Computed values

With transition-state theory on ωB97M-V//r²SCAN+rVV10, we obtain for the reaction C2H3O2* + H2 → AcOH + H* at a full inhibitor layer of acetic acid (bound by AcOH + OH* → C2H3O2* + H2O; 3.4 per nm²) on a-WO3 with 4.1 OH/nm² (W native oxide model) (1.46 nm² supercell, gas pressure 10 Pa) (remark: r2SCAN+rVV10 missed its lab check on layers' densities and losses; from a constrained structure, not a true saddle; one patch of a glass that a learned potential made; other bonds change too; the loss may only thin the layer; the reference surface relaxed to a lower form; with estimated vibrations) a log10 of the net rate per site in s⁻¹, ignoring competing reactions (150 °C) of -9.2, a log10 of the net rate per site in s⁻¹, ignoring competing reactions (250 °C) of -6.7, a log10 of the net rate per site in s⁻¹, ignoring competing reactions (350 °C) of -5.0 and a log10 of the net rate per site in s⁻¹, ignoring competing reactions (450 °C) of -3.7.